Computed values

- Cs2GeBr6 (space group Fm-3m): DFT-PBEsol shear modulus (VRH average) 6.12 GPa, Hill-averaged Young's modulus 15.50 GPa, C11 16.74 GPa, C12 8.15 GPa, C44 7.77 GPa